DFT results

We ran PBEsol on a neutral N vacancy (V_N) (next to 2 Al and 4 Sc) in AlSc4N5 (C2/m) (30-atom cell, from the pure elements) and found that its defect formation energy is 3.25 eV. When a neutral H interstitial in Zr2CSi (Pmc21) (32-atom cell, from the pure elements) is calculated with r²SCAN+SOC (remark: doubtful: it includes the strain energy of another functional's geometry), the defect formation energy is 0.19 eV. When a neutral Zn vacancy in MgCd2ZnO4 (Amm2) (32-atom cell, from the pure elements) is calculated with SevenNet-0 (machine-learned potential), the defect formation energy is 5.04 eV. We ran PBEsol on a neutral P vacancy (V_P) in rock-salt ZrP (32-atom cell, P-rich) (remark: doubtful) and found that its defect formation energy is 2.69 eV. When a neutral Cu-on-S antisite in lautite (CuAsS) (Pnma) (24-atom cell, from the pure elements) is calculated with PBEsol, the defect formation energy is 2.69 eV. We ran PBE on a neutral Nb vacancy (V_Nb) in half-Heusler FeNbSb (24-atom cell, from the pure elements) (remark: doubtful) and found that its defect formation energy is 3.09 eV. We ran PET-OMAD-S (machine-learned potential) on a neutral S-on-Se antisite in CdMgSSe (R3m) (28-atom cell, from the pure elements) and found that its defect formation energy is -0.34 eV. When a neutral Mn vacancy (V_Mn) (site 2 of 2) in NiMn3F8 (P2/m) (24-atom cell, from the pure elements) is calculated with PBEsol (remark: doubtful), the defect formation energy is 1.32 eV. When a neutral O vacancy (V_O) (site 1 of 2) in β-GaCuO2 (32-atom cell, from the pure elements) is calculated with PBEsol, the defect formation energy is 2.67 eV. We ran LAK on a neutral Ta vacancy (site 2 of 3) in HfTa2C3 (P2/m) (24-atom cell, from the pure elements) (remark: doubtful: it includes the strain energy of another functional's geometry) and found that its defect formation energy is 4.36 eV. When the neutral H interstitial (H_i) in Hf3SSe5 (P3m1) (36-atom cell, from the pure elements) is calculated with PET-OMat-S+D3(BJ) (machine-learned potential), the defect formation energy is 0.71 eV. We ran LDA on a neutral Te interstitial (Te_i) in As2Te3 (C2/m) (30-atom cell, Te-rich) (remark: doubtful: it includes the strain energy of another functional's geometry) and found that its defect formation energy is 2.08 eV.